At the HSE06+D3 level, Zn2P2Se6 (C2/m) shows a formation energy of -0.39 eV per atom.
At the r²SCAN+rVV10 level, O9Se4Zn2 (P2) shows a density of 4.06 g/cm³ and a cohesive energy of 3.59 eV/atom.